First-principles data

AgHg2AlSe4 [I-42m] by r2SCAN+SOC (remark: doubtful: it includes the strain energy of another functional's geometry) => formation energy -0.50 eV per atom
LaIr4B4 [P42/n] by MACE-MPA-0 (machine-learned potential) => formation energy -0.58 eV per atom
monoclinic F6MoZn [C2/m] by LDA (remark: doubtful: it includes the strain energy of another functional's geometry) => formation energy -2.49 eV per atom
W2Mo2S3Te5 [P3m1] by LDA (remark: doubtful: it includes the strain energy of another functional's geometry) => formation energy -0.45 eV per atom
orthorhombic Ag3Cu2IrNi6 [Immm] by PBEsol => formation energy 0.22 eV per atom
tetragonal Ba2InSr [P4/mmm] by rev-vdW-DF2 (remark: doubtful: it includes the strain energy of another functional's geometry) => formation energy -0.24 eV per atom
tetragonal CoMo2Ni [I4/mmm] by SCAN+rVV10 (remark: doubtful: it includes the strain energy of another functional's geometry) => formation energy 0.04 eV per atom
monoclinic Au8Ga2Mg [C2/m] by PBEsol => formation energy -0.23 eV per atom
orthorhombic Al2HfN2Zr5 [Amm2] by PET-OMAD-S (machine-learned potential) => formation energy -1.08 eV per atom
orthorhombic Pt4Sn [Imma] by rMS-RPBEl (remark: doubtful: it includes the strain energy of another functional's geometry) => formation energy -0.23 eV per atom
triclinic Lu5S4ScSe4 [P1] by r2SCAN => formation energy -2.16 eV per atom
orthorhombic Nb5OSe [Cmmm] by HSE06+D3(BJ) (remark: doubtful: it relaxed to a cell whose proportions differ from the given one's by over 8%) => formation energy -0.70 eV per atom
monoclinic AgPd4Sn [C2/m] by PET-OMAD-S (machine-learned potential) => formation energy -0.32 eV per atom
monoclinic MoSe4Zr [Cm], ultrathin sheet, 1 layer by r2SCAN+D3(BJ) => formation energy -0.93 eV per atom
GeSe [R-3m] by LDA => formation energy -0.23 eV per atom [expt.: GeSe (Pnma): formation enthalpy -50.3 kJ/mol (298.15 K)]
monoclinic Cu5Pd3Sn3 [Cm] by PET-OMat-S (machine-learned potential) => formation energy -0.21 eV per atom
tetragonal Cu2Pd3V [P4/mmm] by rMS-RPBEl (remark: doubtful: it includes the strain energy of another functional's geometry) => formation energy -0.19 eV per atom
AgAuIn2Te8 [P-1] by r2SCAN+SOC (remark: doubtful: it includes the strain energy of another functional's geometry) => formation energy -0.14 eV per atom
tetragonal ordered MgSe0.5Te0.5 [P4/mmm] by SevenNet-0 (machine-learned potential) => formation energy -0.97 eV per atom
rhombohedral AlCoCu3Ta [R3m] by PBEsol => formation energy -0.07 eV per atom
orthorhombic CuNb2Si2 [Immm] by PET-OMAD-S (machine-learned potential) => formation energy -0.58 eV per atom
monoclinic Ga2HgSe2 [C2/m] by HSE06 (remark: doubtful: it includes the strain energy of another functional's geometry) => formation energy -0.52 eV per atom
tetragonal Cd4Pt [I4/m] by r2SCAN+D3(BJ) => formation energy -0.20 eV per atom
tetragonal MgPb5S2Se3Te [I4mm] by r2SCAN => formation energy -0.72 eV per atom